Simulation summary

| compound | space group | functional | remark | energy of mixing from RuInSn and MnInSn in the P4/mbm structure [meV/atom] |
|---|---|---|---|---|
| Mn3RuIn4Sn4 | P4 | r2SCAN meta-GGA | doubtful: it includes the strain energy of another functional's geometry | -41.94 |